Q: What does B3LYP-D4/C-PCM give for the first-formed intermediate in the aqueous reaction of HF with the InAs model cluster In(OH)2(H2O)-AsH2 that cleaves the indium–arsenic bond (no further explicit waters, etchant at 1 mol/L, a path on which the metal first binds the new group; at this point: with the bond whole and no new group other than water on the metal)?
A: The In–As distance to the leaving group is 2.644 Å.

Q: What does B3LYP-D4/C-PCM give for the first transition state in the aqueous oxidation of the In-As bond of In(OH)2(H2O)-AsH2 (a cluster model of InAs) by H2O2 (no further explicit waters, etchant at 1 mol/L, multistep oxidation; at this point: As-O forms, O-O breaks and H transfer)?
A: The In–As distance to the leaving group is 2.605 Å and the abs(ν_imag) is 514 1/cm.